Simulation summary

Q: What does r2SCAN meta-GGA give for Be12SiB6 in Pmm2?
A: The enthalpy of formation is -0.01 eV atom⁻¹.

Task: estimate the r2SCAN meta-GGA result for KSnS2 in #194 (wavelength: 633, thickness: 10).
Answer: a* value -3, CIE 1976 colour parameter b* -8, chroma C* 9, total solar absorptance of a smooth, flat surface 71 %, daylight transmittance at a film thickness of 10 nm 78 % and hyperbolic bandwidth 0.68 eV